Compound & Space group & Case & Theory & Remark & Result \\
\hline
Ag1 Al2 Cu1 & P4mm & (110) facet, slab thickness = 6.0 Å & EAM (force field) & - & E$_{surf}$ 1.1 J/m2 \\
GaTe (gallium telluride) & - & neutral Te$_{\mathrm{Ga}}$ defect (site 2 of 3) in a sheet, supercell of 36 atoms & HSE06 hybrid DFT & doubtful & calculated width of the largest electronic gap close to E$_F$ 0.843 eV \\
Nb1 O4 W1 & P$\bar{4}$2$_1$m & (100) facet, slab thickness = 4.9 Å & DFT (PBEsol) & - & mean nearest-neighbour distance 1.914 Å; z$_{max}$ − z$_{min}$ of the slab's atomic positions 5.130 Å; shortest nearest-neighbor distance 1.869 Å \\
NbMoCSi & P3m1 & - & TPSS & doubtful: the average over energy may be far from the value at the Fermi level itself, and can even change the other way & near-Fermi-level density of states (DOS, window half-width ≈ 0.4 eV) 0.604 states/eV per atom \\
PdPtSiGe & Pmc21 & - & DFT (PBEsol) & - & formation energy from the elements -0.6 eV/atom \\
LuInO3 & R-3 & (10-11) surface, 9.2 Å film & RPBE & - & EA 3.5 eV \\
ordered Ge$_{0.25}$Si$_{0.75}$ & P2$_1$/m & - & TPSS & doubtful: it includes the strain energy of another functional's geometry & formation energy from the elements 0.0 eV/atom \\
Ba2LaCu2TaO8 & P4/mmm & neutral O vacancy (next to 2 Ta), 28-atom cell & DFT (PBEsol) & - & near-Fermi-level density of states (DOS, window half-width ≈ 0.4 eV) 0.146 states/eV per atom \\